Relaxed structures from a DFT study of As on Ga's site at the Ga core of the 30° Shockley partial in GaP (F-43m)

They can include metastable forms and reference structures, such as a clean host or a free molecule. Learned potentials proposed many of the starting structures, and made any amorphous part.

The defect in the dipole's cell (AsGa287P288), relaxed in r2SCAN:
576
Lattice="20.6184 -18.908 0.9328 19.5518 18.908 -0.8187 0 0 15.4207" pbc="T T T"
P 12.017 9.058 -0.354
Ga 27.622 9.823 -0.272
P 16.534 5.901 -0.175
Ga 25.44 6.667 -0.197
P 25.412 9.026 -0.196
Ga 14.264 9.826 -0.217
P 14.303 12.194 -0.181
Ga 16.598 3.543 -0.115
P 23.222 5.885 -0.146
Ga 18.767 6.675 -0.143
P 18.743 9.034 -0.148
Ga 20.971 9.814 -0.143
P 20.976 12.175 -0.103
Ga 16.549 12.972 -0.105
Ga 23.197 12.958 -0.135
P 23.224 15.318 -0.06
Ga 14.626 0.401 0.047
P 16.648 15.333 0.001
Ga 18.878 16.137 0.003
P 12.472 -0.44 0.139
Ga 12.493 -2.807 0.277
Ga 30.318 -5.805 0.407
Ga 10.316 -6.062 0.455
P 10.348 -3.747 0.46
P 8.071 -6.743 0.577
Ga 5.873 -2.79 0.696
P 5.917 -0.411 0.83
Ga 3.771 0.428 0.938
As 32.701 -2.761 1.072
P 39.667 -0.402 1.078
Ga 37.47 0.412 1.143
P 4.066 2.777 1.161
Ga 6.336 3.55 1.221
P 32.968 -0.353 1.273
P 6.39 5.912 1.315
Ga 33.172 3.592 1.45
P 33.202 5.942 1.482
Ga 8.645 6.678 1.493
Ga 10.898 9.908 1.535
P 9.22 -0.602 1.618
P 10.987 2.702 1.622
P 30.971 2.845 1.601
Ga 28.759 6.72 1.611
P 28.743 9.067 1.635
Ga 13.213 3.538 1.728
P 13.162 5.901 1.653
P 26.559 5.895 1.721
Ga 15.402 6.683 1.739
P 15.389 9.045 1.724
Ga 24.302 9.809 1.741
P 28.894 -0.403 1.845
P 17.721 2.75 1.836
P 24.403 2.743 1.829
Ga 19.946 3.53 1.843
Ga 26.614 3.532 1.766
P 19.884 5.889 1.792
Ga 22.109 6.669 1.783
P 22.081 9.028 1.78
Ga 17.627 9.82 1.779
P 17.65 12.182 1.824
P 24.298 12.167 1.775
Ga 19.881 12.971 1.838
Ga 24.53 0.383 1.917
P 19.946 15.333 1.93
Ga 22.167 16.131 1.9
P 15.646 -0.398 2.028
P 22.315 -0.405 1.959
Ga 11.308 0.378 1.993
Ga 17.857 0.394 1.983
P 18.021 -16.132 2.131
Ga 20.244 -15.339 2.097
P 20.218 -3.545 2.097
Ga 15.772 -2.757 2.128
Ga 22.44 -2.763 2.093
Ga 29.183 -2.741 2.089
P 20.298 -12.98 2.168
Ga 15.863 -12.186 2.227
Ga 22.528 -12.196 2.175
P 15.864 -9.83 2.248
P 22.544 -9.835 2.199
Ga 24.779 -9.053 2.237
Ga 18.083 -9.046 2.203
P 18.059 -6.688 2.184
P 24.763 -6.692 2.206
Ga 20.281 -5.904 2.165
P 13.569 -3.562 2.222
P 26.945 -3.54 2.159
Ga 30.956 0.579 2.249
Ga 13.609 -5.923 2.264
Ga 26.999 -5.898 2.264
Ga 9.194 -2.891 2.312
P 29.285 -9.847 2.376
Ga 11.417 -9.081 2.375
P 11.403 -6.73 2.403
P 31.533 -6.607 2.385
Ga 6.96 -5.963 2.518
P 6.981 -3.61 2.57
Ga 7.223 0.394 2.635
Ga 33.81 -5.894 2.663
P 34.093 -3.536 2.877
Ga 36.294 -2.757 2.923
P 2.751 -0.406 2.873
Ga 0.556 0.409 2.936
P 36.398 -0.4 3.068
P 7.504 2.714 3.136
Ga 34.205 0.373 3.185
P 34.267 2.76 3.34
Ga 32.097 6.713 3.428
Ga 9.783 3.454 3.475
Ga 29.893 3.671 3.536
P 9.777 5.845 3.452
P 29.862 5.999 3.534
P 12.014 9.066 3.495
Ga 12.013 6.682 3.551
Ga 14.261 9.835 3.64
Ga 27.633 9.828 3.58
P 14.348 2.747 3.697
P 27.729 2.745 3.682
Ga 16.586 3.534 3.744
P 16.527 5.894 3.682
P 23.228 5.889 3.707
Ga 18.762 6.673 3.714
Ga 25.447 6.677 3.654
P 18.743 9.034 3.709
P 25.417 9.036 3.657
Ga 20.973 9.817 3.713
P 14.29 12.204 3.677
Ga 23.212 12.969 3.722
Ga 27.807 0.359 3.793
P 21.072 2.745 3.778
Ga 23.288 3.528 3.751
P 20.987 12.18 3.754
Ga 16.541 12.968 3.759
P 23.271 15.335 3.799
P 18.997 -0.4 3.901
P 25.605 -0.409 3.88
Ga 14.471 0.396 3.926
Ga 21.205 0.387 3.878
P 16.676 15.323 3.916
Ga 18.888 16.133 3.898
P 21.342 -16.132 4.021
Ga 23.58 -15.335 4.028
P 23.574 -3.549 4.041
Ga 19.104 -2.758 4.016
P 12.229 -0.416 4.037
Ga 16.921 -15.342 4.081
P 16.966 -12.98 4.141
P 23.646 -12.975 4.106
Ga 19.187 -12.192 4.105
P 19.196 -9.831 4.128
Ga 21.424 -9.047 4.123
P 21.402 -6.688 4.101
Ga 16.947 -5.907 4.113
Ga 23.634 -5.907 4.118
P 16.892 -3.549 4.051
P 30.481 -3.424 4.142
Ga 12.437 -2.77 4.136
Ga 25.807 -2.761 4.057
Ga 25.889 -12.192 4.165
P 25.919 -9.825 4.177
Ga 14.755 -9.055 4.187
P 14.733 -6.7 4.175
P 28.179 -6.653 4.215
P 12.544 -9.852 4.27
Ga 28.164 -9.031 4.277
Ga 10.26 -5.905 4.318
Ga 30.427 -5.809 4.296
P 10.222 -3.513 4.33
P 8.062 -6.724 4.432
Ga 5.947 -2.789 4.547
P 6.199 -0.421 4.639
Ga 32.775 -2.729 4.694
Ga 31.02 0.61 4.728
Ga 3.954 0.4 4.762
P 39.614 -0.404 4.958
Ga 37.42 0.412 5.04
P 4.097 2.764 5.007
P 33.079 -0.407 5.1
Ga 6.353 3.537 5.061
P 6.399 5.904 5.159
Ga 33.191 3.605 5.289
P 33.209 5.953 5.339
Ga 8.647 6.673 5.341
P 30.995 2.859 5.421
Ga 10.896 9.876 5.4
P 10.944 2.678 5.502
P 13.148 5.887 5.51
Ga 28.757 6.722 5.486
P 28.743 9.069 5.495
Ga 13.192 3.516 5.591
Ga 26.608 3.535 5.598
P 19.884 5.89 5.646
P 26.556 5.898 5.573
Ga 15.392 6.675 5.595
Ga 22.109 6.668 5.634
P 15.384 9.04 5.579
P 22.079 9.027 5.635
Ga 17.624 9.814 5.637
Ga 24.3 9.804 5.597
P 24.293 12.161 5.637
P 29.063 -0.344 5.701
P 24.398 2.744 5.683
P 17.724 2.752 5.687
Ga 19.948 3.532 5.695
P 17.648 12.175 5.682
Ga 19.881 12.966 5.693
P 15.666 -0.403 5.823
P 22.296 -0.406 5.827
Ga 17.869 0.395 5.802
Ga 24.503 0.384 5.794
P 19.967 15.326 5.799
Ga 22.183 16.136 5.753
Ga 22.442 -2.763 5.948
P 18.014 -16.131 5.998
Ga 20.238 -15.335 5.96
P 20.298 -12.975 6.025
Ga 22.528 -12.185 6.032
P 18.059 -6.685 6.044
Ga 20.281 -5.903 6.022
P 13.569 -3.568 6.041
P 20.219 -3.544 5.956
P 27.007 -3.515 6.007
Ga 15.77 -2.761 5.964
Ga 29.26 -2.681 6.01
Ga 11.176 0.368 6.043
Ga 15.869 -12.18 6.083
P 15.866 -9.825 6.108
P 22.552 -9.824 6.053
Ga 18.086 -9.043 6.061
Ga 24.79 -9.04 6.093
P 24.785 -6.677 6.058
Ga 13.612 -5.927 6.103
Ga 27.028 -5.88 6.116
P 29.283 -9.855 6.232
Ga 11.417 -9.085 6.197
P 11.405 -6.736 6.193
P 31.533 -6.652 6.276
Ga 6.954 -5.975 6.386
Ga 9.162 -2.888 6.381
Ga 33.784 -5.905 6.532
P 6.956 -3.627 6.467
P 33.846 -3.543 6.654
Ga 36.111 -2.763 6.736
P 2.784 -0.399 6.666
Ga 0.583 0.408 6.748
Ga 7.09 0.412 6.692
P 36.286 -0.398 6.947
P 7.465 2.741 7.013
P 9.161 -0.596 7.067
Ga 34.073 0.422 7.075
P 34.243 2.786 7.205
Ga 9.759 3.471 7.345
P 9.767 5.854 7.311
Ga 32.088 6.722 7.283
Ga 29.895 3.581 7.379
P 29.874 5.941 7.384
Ga 12.01 6.676 7.41
P 12.014 9.054 7.357
Ga 27.623 9.821 7.436
P 14.371 2.748 7.549
P 27.708 2.768 7.529
P 16.531 5.904 7.538
Ga 25.44 6.667 7.509
P 25.412 9.025 7.512
Ga 14.259 9.832 7.496
P 14.284 12.199 7.535
Ga 27.876 0.415 7.596
P 21.065 2.743 7.634
Ga 16.596 3.546 7.596
Ga 23.283 3.528 7.605
P 23.222 5.886 7.562
Ga 18.765 6.675 7.57
P 18.741 9.034 7.567
Ga 20.97 9.812 7.57
P 20.974 12.172 7.614
Ga 16.529 12.973 7.607
Ga 23.195 12.956 7.58
P 25.66 -0.394 7.706
Ga 21.17 0.385 7.736
P 16.594 15.334 7.718
P 23.23 15.316 7.666
Ga 18.84 16.134 7.726
P 12.473 -0.44 7.848
P 18.955 -0.398 7.761
Ga 14.626 0.402 7.757
P 21.351 -16.134 7.87
Ga 16.909 -15.341 7.943
Ga 23.589 -15.339 7.873
P 16.869 -3.544 7.905
P 23.591 -3.541 7.885
Ga 19.082 -2.756 7.864
Ga 25.828 -2.748 7.897
P 16.963 -12.979 7.998
P 23.648 -12.979 7.953
Ga 19.186 -12.192 7.962
Ga 25.892 -12.204 8.014
P 19.2 -9.831 7.983
P 25.917 -9.835 8.031
Ga 14.744 -9.051 8.042
Ga 21.428 -9.045 7.978
P 14.717 -6.692 8.033
P 21.411 -6.685 7.953
Ga 16.934 -5.903 7.968
Ga 23.643 -5.901 7.968
Ga 12.493 -2.807 7.987
P 12.524 -9.83 8.126
Ga 28.16 -9.042 8.134
P 28.167 -6.664 8.078
P 30.429 -3.442 8.055
Ga 10.317 -6.063 8.165
Ga 30.407 -5.827 8.168
P 10.349 -3.747 8.17
P 8.072 -6.744 8.286
Ga 5.878 -2.79 8.414
P 5.918 -0.412 8.543
Ga 32.691 -2.707 8.576
Ga 3.773 0.426 8.653
P 39.653 -0.405 8.789
Ga 37.447 0.395 8.854
P 4.066 2.775 8.873
Ga 6.335 3.547 8.932
P 32.876 -0.359 8.958
P 6.387 5.908 9.026
Ga 33.163 3.599 9.161
P 33.199 5.948 9.193
Ga 8.64 6.668 9.204
P 9.222 -0.603 9.33
P 10.987 2.701 9.332
P 30.953 2.877 9.319
Ga 28.759 6.721 9.32
P 28.743 9.068 9.344
Ga 10.891 9.867 9.259
Ga 13.214 3.537 9.438
P 13.161 5.899 9.363
P 26.558 5.899 9.428
P 15.382 9.053 9.441
P 17.721 2.75 9.545
P 24.399 2.747 9.534
Ga 26.609 3.537 9.471
P 19.885 5.888 9.503
Ga 15.399 6.688 9.452
Ga 22.11 6.667 9.493
P 22.083 9.026 9.49
Ga 17.621 9.825 9.492
Ga 24.304 9.806 9.451
P 17.634 12.187 9.539
P 24.301 12.164 9.486
P 28.88 -0.387 9.569
Ga 24.52 0.388 9.619
Ga 19.946 3.53 9.553
Ga 19.868 12.969 9.551
P 19.919 15.331 9.645
Ga 22.149 16.13 9.614
P 15.646 -0.397 9.738
P 22.307 -0.404 9.661
Ga 11.31 0.377 9.703
Ga 17.856 0.394 9.692
P 18.016 -16.143 9.846
Ga 20.238 -15.343 9.81
P 20.206 -3.546 9.794
Ga 15.771 -2.756 9.837
Ga 22.422 -2.762 9.778
P 20.297 -12.983 9.879
Ga 15.861 -12.184 9.937
Ga 22.528 -12.196 9.886
P 22.546 -9.835 9.908
Ga 24.782 -9.052 9.947
Ga 18.082 -9.046 9.911
P 18.056 -6.688 9.892
P 24.769 -6.69 9.913
Ga 20.278 -5.904 9.869
P 13.569 -3.562 9.932
P 26.953 -3.534 9.87
Ga 29.189 -2.709 9.898
P 15.863 -9.828 9.957
Ga 13.609 -5.923 9.974
Ga 27.006 -5.894 9.976
Ga 9.2 -2.892 10.024
Ga 30.937 0.618 9.954
P 29.277 -9.86 10.092
Ga 11.417 -9.08 10.085
P 11.403 -6.73 10.113
P 31.526 -6.662 10.137
Ga 6.963 -5.966 10.229
P 6.988 -3.613 10.284
Ga 7.225 0.392 10.347
Ga 33.774 -5.903 10.385
P 33.814 -3.543 10.525
Ga 36.089 -2.779 10.586
P 2.743 -0.408 10.583
Ga 0.546 0.403 10.643
P 36.339 -0.419 10.763
P 7.504 2.712 10.846
Ga 34.143 0.357 10.858
P 34.247 2.748 11.047
Ga 32.094 6.714 11.14
Ga 9.783 3.45 11.186
P 9.776 5.84 11.164
P 29.856 6.011 11.25
P 12.012 9.049 11.215
Ga 29.878 3.686 11.254
Ga 12.014 6.67 11.266
Ga 27.635 9.826 11.292
P 14.349 2.747 11.408
P 27.715 2.756 11.391
P 16.528 5.894 11.392
P 23.23 5.887 11.417
Ga 18.762 6.672 11.424
Ga 25.447 6.677 11.364
P 18.743 9.034 11.417
P 25.419 9.035 11.368
Ga 14.25 9.844 11.359
Ga 20.973 9.816 11.422
P 14.263 12.222 11.405
Ga 23.211 12.967 11.43
Ga 27.775 0.374 11.507
P 21.072 2.743 11.488
Ga 16.587 3.533 11.454
Ga 23.288 3.527 11.462
P 20.987 12.179 11.46
Ga 16.515 12.976 11.471
P 23.27 15.333 11.502
P 18.996 -0.401 11.61
P 25.578 -0.406 11.581
Ga 14.473 0.395 11.637
Ga 21.204 0.386 11.586
P 16.559 15.337 11.588
Ga 18.81 16.131 11.585
P 21.338 -16.138 11.731
Ga 23.576 -15.339 11.739
P 23.522 -3.558 11.724
Ga 19.103 -2.759 11.722
Ga 25.73 -2.761 11.728
P 12.231 -0.416 11.749
Ga 16.902 -15.351 11.786
P 16.958 -12.987 11.849
P 23.641 -12.98 11.817
Ga 19.18 -12.198 11.813
P 19.19 -9.837 11.836
Ga 21.416 -9.054 11.83
P 21.391 -6.695 11.806
Ga 16.947 -5.907 11.822
Ga 23.619 -5.915 11.82
P 16.892 -3.549 11.76
Ga 12.441 -2.771 11.848
Ga 25.883 -12.199 11.876
P 25.91 -9.833 11.889
Ga 14.754 -9.054 11.897
P 14.733 -6.699 11.886
P 28.158 -6.666 11.933
P 30.389 -3.439 11.908
P 12.544 -9.85 11.982
Ga 28.154 -9.043 11.992
Ga 10.262 -5.906 12.03
Ga 30.398 -5.824 12.019
P 10.226 -3.513 12.042
P 8.065 -6.726 12.143
Ga 5.947 -2.79 12.255
P 6.197 -0.422 12.349
Ga 30.979 0.604 12.438
Ga 32.659 -2.718 12.465
Ga 3.951 0.398 12.469
P 39.592 -0.408 12.659
Ga 37.395 0.4 12.724
P 4.095 2.76 12.716
P 33.044 -0.404 12.81
Ga 6.351 3.534 12.771
P 6.395 5.899 12.87
Ga 33.176 3.596 12.993
P 33.204 5.945 13.049
P 30.977 2.854 13.132
Ga 8.644 6.667 13.051
Ga 10.889 9.868 13.111
P 10.944 2.677 13.213
P 13.15 5.883 13.224
Ga 28.755 6.725 13.204
P 28.742 9.071 13.21
Ga 13.194 3.513 13.304
Ga 26.603 3.54 13.313
P 26.554 5.901 13.287
Ga 15.393 6.673 13.303
Ga 22.111 6.667 13.345
P 15.385 9.039 13.286
P 22.081 9.025 13.344
Ga 17.625 9.817 13.342
Ga 24.302 9.803 13.307
P 24.294 12.16 13.345
P 29.013 -0.364 13.395
P 17.727 2.749 13.397
P 24.395 2.743 13.396
Ga 19.951 3.529 13.406
P 19.886 5.888 13.356
P 17.648 12.18 13.381
Ga 19.88 12.968 13.396
Ga 22.169 16.137 13.444
P 15.668 -0.403 13.535
P 22.291 -0.408 13.539
Ga 17.872 0.393 13.514
Ga 24.495 0.383 13.508
P 19.946 15.33 13.473
P 18.001 -16.142 13.7
Ga 20.227 -15.343 13.666
P 20.288 -12.984 13.734
Ga 22.518 -12.195 13.742
Ga 20.277 -5.906 13.731
P 20.211 -3.548 13.666
P 26.845 -3.542 13.668
Ga 15.775 -2.762 13.678
Ga 22.43 -2.765 13.655
Ga 29.039 -2.722 13.683
Ga 15.864 -12.185 13.791
P 15.863 -9.829 13.818
P 22.536 -9.836 13.762
Ga 24.771 -9.056 13.802
Ga 18.082 -9.047 13.771
P 18.055 -6.688 13.754
P 24.751 -6.697 13.764
Ga 13.614 -5.927 13.814
Ga 26.982 -5.898 13.822
P 13.573 -3.568 13.754
Ga 11.176 0.368 13.754
P 29.275 -9.863 13.945
Ga 11.418 -9.085 13.909
P 11.407 -6.735 13.905
P 31.51 -6.662 13.993
Ga 6.955 -5.975 14.095
Ga 9.162 -2.888 14.09
P 6.956 -3.627 14.174
Ga 33.751 -5.904 14.278
P 33.812 -3.508 14.446
P 2.778 -0.399 14.371
Ga 0.575 0.406 14.448
Ga 7.089 0.412 14.4
Ga 36.101 -2.749 14.484
P 36.301 -0.393 14.661
P 7.466 2.741 14.723
P 9.16 -0.596 14.775
Ga 34.096 0.413 14.755
P 34.239 2.777 14.91
P 9.768 5.855 15.021
Ga 32.088 6.718 14.994
Ga 9.759 3.472 15.055
Ga 29.895 3.574 15.095
P 29.875 5.936 15.1
Ga 12.01 6.679 15.122
P 27.706 2.767 15.241
Ga 27.872 0.413 15.303
P 14.372 2.747 15.261
P 21.067 2.741 15.347
Ga 23.285 3.526 15.32
P 25.656 -0.398 15.42
P 18.958 -0.399 15.475
Ga 21.174 0.382 15.453
P 21.346 -16.138 15.574
Ga 16.906 -15.346 15.646
Ga 23.583 -15.345 15.581
P 16.875 -3.544 15.62
P 23.564 -3.547 15.602
P 30.205 -3.478 15.564
Ga 19.09 -2.757 15.583
Ga 25.791 -2.755 15.613
P 16.959 -12.984 15.706
P 23.64 -12.987 15.662
Ga 19.182 -12.196 15.671
Ga 25.882 -12.216 15.724
P 25.898 -9.853 15.74
P 19.195 -9.835 15.694
Ga 21.422 -9.05 15.689
P 14.718 -6.694 15.744
P 21.402 -6.69 15.665
Ga 16.936 -5.905 15.681
Ga 23.632 -5.907 15.682
P 12.525 -9.832 15.838
Ga 14.744 -9.053 15.754
Ga 28.135 -9.063 15.843
P 28.117 -6.7 15.78
